Computed values

Compound & System & Theory & Remark & Result \\
\hline
antiparallel bilayer of CdBr2 on InSe midway between AbbA BaC and AbbA CbA stacking & site order bottom to top, uppercase = anion, coherently strained layers & r²SCAN+rVV10 & not checked against measurements & relative stacking energy (AbbA BaC set to zero) 16.18 meV per unit cell; interlayer distance between facing atomic planes 3.303 Å; potential step (top vacuum minus bottom vacuum) 59.7 mV \\
antiparallel bilayer of SnS2 on GaS with its upper layer shifted 5/6 of the cell's long diagonal from AbbA AcB stacking & sites lettered from the bottom, anions in capitals, strained to a common lattice, AbbA BaC is at 1/3 & r²SCAN+rVV10 & not checked against measurements & relative stacking energy (AbbA BaC set to zero) 42.96 meV per unit cell; interlayer distance between facing atomic planes 3.510 Å; potential step (top vacuum minus bottom vacuum) -13.9 mV \\
AbbA CbA-stacked antiparallel heterobilayer of SnSe2 on GaSe & site order bottom to top, uppercase = anion, coherently strained layers & HSE06-D3(BJ) on r²SCAN+rVV10 geometries & not checked against measurements; sensitive to the layer spacing, which this method didn't relax & relative stacking energy (AbbA BaC set to zero) -8.82 meV per unit cell \\
antiparallel bilayer of PtS2 on GaS with its upper layer shifted 5/12 of the cell's long diagonal from AbbA AcB stacking & sites lettered from the bottom, anions in capitals, strained to a common lattice, AbbA BaC is at 1/3 & r²SCAN+rVV10 & not checked against measurements & relative stacking energy (AbbA BaC set to zero) 8.19 meV per unit cell; interlayer distance between facing atomic planes 3.178 Å; potential step (top vacuum minus bottom vacuum) -99.4 mV \\